Computed values

crystal, case, theory, remark, result
"dehydrated surface of amorphous SiO2 bearing strained, exposed Si centers and 1.4 free OH groups per square nanometer", "reaction O-H* + GeH4 → O-GeH3* + H2, supercell area of 1.45 nm²", r²SCAN+rVV10, not checked against measurements; one patch of a glass that a learned potential made; the slab has a lower form, "ΔE, separated reactants → adsorbed products -0.38 eV; E(separated products) − E(separated reactants) -0.34 eV; gaseous product desorption energy 0.04 eV"
pristine Mo(110), "reaction [C5H4N]* + Mo(PhEt)2 → [C5H4N]Mo(PhEt)* + PhEt (Mo(PhEt)2 = bis(ethylbenzene)molybdenum) at a full inhibitor layer of pyridine (bound by pyridine → C5H4N* + ½ H2; 4.6 per nm²), supercell area of 1.54 nm²", r²SCAN+rVV10, not checked against measurements; a structure isn't fully relaxed, E(separated products) − E(separated reactants) 1.20 eV
reaction Ni(CH2CHCH2)(Cp)* + H* → Ni(Cp)* + CH3CHCH2* on Ni-terminated δ-Ni2Si(100) (axes b < a < c), -, RPBE//rev-vdW-DF2, this method puts whole depositions too far uphill, ΔE of reaction with adsorbates at infinite separation -0.97 eV
the reaction SiH2CH3* → CH3* + SiH2* on Si-terminated NbSi2(10-12), -, optB88-vdW//rev-vdW-DF2, not checked against measurements, ΔE of reaction with adsorbates at infinite separation -0.09 eV